First-principles data

1. monoclinic silver mercury gallium fluoride AgHg₂GaF₈ [C2/m]: r²SCAN computed band gap 0.4 eV
2. monoclinic Ag₃IrI₂F₆ [C2/m]: r²SCAN nearest neighbours (Ir–F) 1.88 Å, nearest neighbours (Ag–I) 2.70 Å
3. tetragonal scandium ruthenium gallium boride Sc₂Ru₅GaB₂ [P4/mbm]: r²SCAN mean Bader charge (Sc) 1.59 e, mean Bader charge (Ru) -0.55 e, mean Bader charge (Ga) 0.22 e, mean Bader charge (B) -0.33 e
4. cubic Y-Ag-Au-In compound YAgAuIn [F-43m]: r²SCAN (remark: metallic, and in good metals electrons carry most of the heat) electronic thermal conductivity by Wiedemann Franz at 300 K 32 W/(m K), bulk over shear modulus 3.56, longitudinal sound speed 3.59 km/s, transverse sound speed 1.62 km/s, mean sound speed 1.83 km/s, Debye temperature 198 K, minimum lattice thermal conductivity 0.50 W/(m K)
5. monoclinic barium copper indium sulfide Ba₄CuInS₆ [P2₁/c]: r²SCAN+rVV10 bulk modulus 39 GPa
6. AcPuO4(OH)2 [P-1]: r²SCAN shifted to the HSE06 gap refractive index at long wavelengths 2.06, electronic permittivity 4.24, refractive index at 589 nm 2.13, birefringence at long wavelengths 0.390, birefringence at 589 nm 0.436, Abbe number 19
7. Ti3Ga2Al3 [Pmmm]: r²SCAN elastic constant (C11) 212 GPa, elastic constant (C12) 80.0 GPa, elastic constant (C13) 72.6 GPa, elastic constant (C22) 207 GPa, elastic constant (C23) 65.9 GPa, elastic constant (C33) 213 GPa
8. ScPd2Sb [I4/mmm]: r²SCAN quadrupole coupling size (Pd) 34.5 MHz, highest NQR line (Pd) 10.3 MHz, field gradient Vzz (Sb) 22.1 ×10²¹ V/m², field gradient's asymmetry (Sb) 0.00, quadrupole coupling size (Sb) 290 MHz, highest NQR line (Sb) 87.0 MHz